Simulation summary

optB88-vdW//rev-vdW-DF2 gives the reaction ZnI2* → ZnI* + I* on Mo(110) (remark: this method puts whole depositions too far uphill; a bond is so stretched that an adsorbate may be little more than its pieces) a ΔE of reaction with adsorbates at infinite separation of -0.41 eV. optB88-vdW//rev-vdW-DF2 gives CHCHO* → HCO* + CH* on Ru(10-15) (remark: not checked against measurements) a ΔE of reaction with adsorbates at infinite separation of -0.28 eV.